Computed values

hybrid DFT (HSE06) run on ZnFeO2 (space group P4/mmm) finished: calculated band gap = 0.0 eV
GFN1-xTB (tight binding) run on Pt3S2Se4 (space group Cm), -1% uniaxial strain parallel to [001] (remark: doubtful: it relaxed to a cell whose proportions differ from the given one's by over 8%) finished: N(E) within ~0.2 eV of EF = 0.078 states/eV per atom, elastic strain energy = 0.072 meV per atom, uniaxial normal stress (compression negative) = -0.077 GPa